Q: What does r²SCAN+SOC give for MnPt3Se8 (R-3m)?
A: The orbital moment per Mn atom for M ∥ [0.50 1 0.16] is 0.025 μB.

Q: What does r²SCAN+SOC give for FeNi14Sb (P4/mmm)?
A: The local orbital moment on Fe for spin quantisation along the c axis is 0.057 μB and the Fe orbital magnetic moment (spin quantization axis along a) is 0.057 μB.

Task: estimate the r²SCAN+SOC result for ZrNbMn2 (P4/mmm).
Answer: local orbital moment on Mn for spin quantisation along the c axis -0.002 μB and Mn orbital magnetic moment (spin quantization axis along a) 0.003 μB

Task: estimate the r²SCAN+SOC result for SrMnAs2 (P4/nmm).
Answer: local orbital moment on Mn for spin quantisation along the c axis 0.018 μB and Mn orbital magnetic moment (spin quantization axis along a) 0.015 μB

Q: What does r²SCAN+SOC give for MgMnRu2 (P4/mmm)?
A: The local orbital moment on Ru for spin quantisation along the c axis is 0.062 μB, the Mn orbital magnetic moment (spin quantization axis along a) is 0.027 μB and the Ru orbital magnetic moment (spin quantization axis along a) is 0.052 μB.

Q: What does r²SCAN+SOC give for HfMnZn17 (R3m)?
A: The local orbital moment on Mn for spin quantisation along the c axis is 0.006 μB, the Hf orbital magnetic moment (spin quantization axis along a) is -0.008 μB and the Mn orbital magnetic moment (spin quantization axis along a) is 0.011 μB.

Task: estimate the r²SCAN+SOC result for MoFe2GaN (P4/mmm).
Answer: Ga orbital magnetic moment (spin quantization axis along a) -0.004 μB

Task: estimate the r²SCAN+SOC result for MgMn2Pd9 (P4/mmm).
Answer: local orbital moment on Mn for spin quantisation along the c axis 0.013 μB and Mn orbital magnetic moment (spin quantization axis along a) 0.013 μB

Q: What does r²SCAN+SOC give for C15 LaRu2 (Fd-3m)?
A: The orbital moment μ_L of La with magnetisation parallel to [1 −1 −1] is -0.004 μB, the orbital moment μ_L of Ru with magnetisation parallel to [1 −1 −1] is 0.047 μB and the orbital moment μ_L of Ru with magnetisation parallel to [110] is 0.049 μB.

Task: estimate the r²SCAN+SOC result for FeNi9Si2 (P4/mmm).
Answer: local orbital moment on Fe for spin quantisation along the c axis 0.050 μB and Fe orbital magnetic moment (spin quantization axis along a) 0.048 μB

Task: estimate the r²SCAN+SOC result for HfCoPtZn (F-43m).
Answer: Pt orbital magnetic moment (spin quantization axis along b) 0.009 μB

Task: estimate the r²SCAN+SOC result for AgNi6S8 (R-3).
Answer: Ni orbital magnetic moment (spin quantization axis along a) 0.019 μB

Q: What does r²SCAN+SOC give for CuMnS4 (P21/c)?
A: The orbital moment per Cu atom for M ∥ [0.07 0 1] is 0.017 μB, the orbital moment per Mn atom for M ∥ [0.07 0 1] is 0.004 μB and the Mn orbital magnetic moment (spin quantization axis along b) is 0.004 μB.

Q: What does r²SCAN+SOC give for Co3Ni2Pt2 (C2/m)?
A: The orbital moment per Ni atom for M ∥ [1 0 0.09] is 0.042 μB, the orbital moment per Pt atom for M ∥ [1 0 0.09] is 0.086 μB and the orbital moment per Ni atom for M ∥ [0.05 0 1] is 0.035 μB.

Task: estimate the r²SCAN+SOC result for MnGeOSe (P4/nmm).
Answer: local orbital moment on Mn for spin quantisation along the c axis 0.013 μB and orbital moment μ_L of Mn with magnetisation parallel to [110] 0.008 μB

Task: estimate the r²SCAN+SOC result for LiOsCl6 (C2/m).
Answer: orbital moment per Os atom for M ∥ [1 0.10 −0.75] -0.018 μB and orbital moment per Os atom for M ∥ [−0.19 1 0.04] -0.023 μB